Computed values

PBEsol + defect scattering theory gives orthorhombic Al6Re (#63) (remark: not checked against measurements; this defect holds the excess only above a site fraction of about 3e-09 at 400 °C; only the initial slope, as a whole at.% may add far less) a residual resistivity per at.% of excess Re (dilute limit, with Re on Al's site as the compensating defect, at the 8f Al site) of 101 μΩ cm.